Calculated properties

cubic F6K2Si, Cs-for-K substitution, 1/8 substitution | r²SCAN (remark: doubtful) | relative variation of the volume per atom 5.273 %
AlAsTe2Zr2 (space group No. 115), Pb-for-Al substitution, 1/4 substitution | GGA-PBE (remark: doubtful) | relative variation of the volume per atom -1.166 %
Ga4SSe2Te (space group No. 156), Sn-for-Ga substitution (site 1 of 4), x_Sn = 25% | PBE+D3(BJ) (remark: doubtful) | relative variation of the volume per atom 0.988 %
HFeO2 (space group Pmn21), Ga substituting for Fe, 1 in 8 | GGA-PBEsol (remark: doubtful) | relative variation of the volume per atom 1.770 %
orthorhombic tridymite (O2Si) (space group No. 20), As-for-O substitution (site 2 of 3), x_As = 12.5% | GGA-PBEsol (remark: doubtful) | relative variation of the volume per atom 8.652 %
AuCoCu2Sn4 (space group No. 156), In-for-Sn substitution (next to 3 Co and 3 Cu), x_In = 25% | GGA-PBE (remark: doubtful) | relative variation of the volume per atom 0.438 %
Si5Sn (space group No. 156), Ga-for-Si substitution (site 2 of 5), x_Ga = 20% | r²SCAN (remark: doubtful) | relative variation of the volume per atom 2.502 %
Li6CuAl (space group P-6m2), Ag substituting for Li (site 1 of 2), 16.7% Ag | r²SCAN (remark: doubtful) | relative variation of the volume per atom -5.311 %